Simulation summary

| formula | space group | case | method | remark | result |
|---|---|---|---|---|---|
| Ac2Y4O8IBr | I4/mmm | - | HSE06 | - | calculated smallest valence-to-conduction band gap at the same k-point 3.376 eV |
| Ba2AgLiTe2F2 | P-4m2, No. 115 | under +4.5% shear between [001] and [100] | evGW@r2SCAN | - | calculated smallest valence-to-conduction band gap at the same k-point 3.684 eV; median energy of optical excitations 6.625 eV |
| TiSi2O6 | C2, No. 5 | [010] axis strained uniaxially by +3.6% | GW (G₀W₀@PBE) | - | calculated smallest valence-to-conduction band gap at the same k-point 7.382 eV |
| HfSnGe2O8 | C2/m | - | PBEsol | - | calculated smallest valence-to-conduction band gap at the same k-point 1.810 eV |
| In2Al4As5Sb | P3m1 | at 8 GPa | PBEsol | - | calculated smallest valence-to-conduction band gap at the same k-point 0.828 eV |
| Y2SO6 | I-42m | - | HSE12s | - | calculated smallest valence-to-conduction band gap at the same k-point 7.556 eV |
| GaBP2 | P3m1 | +1.6% biaxial strain in the (11-20) plane | HSE06 | - | calculated smallest valence-to-conduction band gap at the same k-point 1.227 eV |
| Cd2GaBiO6 | R3 | - | HSE06 | - | calculated smallest valence-to-conduction band gap at the same k-point 1.476 eV |
| C12H16CdN2O8 | C2/m, No. 12 | pressurized to 3 GPa | HSE06+D3(BJ) | - | calculated smallest valence-to-conduction band gap at the same k-point 4.729 eV |
| CFN | Pmmn, No. 59 | - | r2SCANh | - | calculated smallest valence-to-conduction band gap at the same k-point 7.087 eV |
| AgCl3 | R-3m, No. 166 | - | HSE06 | - | calculated smallest valence-to-conduction band gap at the same k-point 2.255 eV |
| Ag6AsPO8 | R3, No. 146 | (10-10) plane strained biaxially by -4.5% | r²SCAN | doubtful: the cells may differ in a second way, such as a distortion that only some of them made, so their differences needn't come from the stated change | calculated smallest valence-to-conduction band gap at the same k-point 0.516 eV |
| ordered Cd0.625Hg0.375S0.875Te0.125 | Cm, No. 8 | - | r²SCAN | - | calculated smallest valence-to-conduction band gap at the same k-point 0.623 eV |
| RbLi2BrCl2 | Immm | -0.8% uniaxial strain along [010] | N12-SX | - | calculated smallest valence-to-conduction band gap at the same k-point 6.189 eV |
| Rb2MgIBr3 | Immm, No. 71 | - | rSCAN | - | calculated smallest valence-to-conduction band gap at the same k-point 4.284 eV |
| ZnAl2O4 spinel | Fd-3m, No. 227 | +3.6% (111) biaxial strain, out-of-plane dimension fixed | GW (G₀W₀@r2SCAN) | - | calculated smallest valence-to-conduction band gap at the same k-point 5.965 eV |